DFT results

When Ga2Nb2TaW [#99] (SL with (m, n) = (1, 1)) is calculated with PBEsol+DMFT, the maximum long-time d-shell magnetic moment in the paramagnetic phase is 0.103 μB, the maximum instantaneous local moment of a d shell is 1.726 μB and the m*/m_band is 1.056. We ran WC on CrFeIr6 [#123] (SL with (m, n) = (1, 1)) and found that its net spin moment is 0.45 μB/atom. When FeGeLa [#129] is calculated with hybrid DFT (HSE06), the compression modulus is 58 GPa. We ran hybrid DFT (HSE06) on BiCs2SbTe4 [#6] (SL with (m, n) = (1, 1)) and found that its avg. distance from Sb to its 6 NNs is 3.099 Å and its avg. distance from Bi to its 6 NNs is 3.159 Å. We ran PET-OMat-S (machine-learned potential) on InSn [#129] (SL with (m, n) = (2, 2)) and found that its V/N is 28.0 Å^3/atom. We ran GW (G₀W₀@r2SCAN) on RbKNb2O6 [Amm2] (1 + 1 superlattice) and found that its calculated bandgap energy is 3.92 eV. When full-Heusler AlCo2Fe is calculated with DFT (r2SCAN), the calculated bandgap energy is 0.00 eV. When MoWIr2Co4 [Cm] (2 + 2 superlattice) is calculated with DFT (r2SCAN), the D_calc is 14.70 g/cm3, the average nearest-neighbor distance ⟨dNN⟩ is 2.568 Å, the unit-cell edge length a is 9.094 Å, the cell length b is 5.299 Å, the cell length c is 8.439 Å and the conventional-cell β is 90.00 degrees.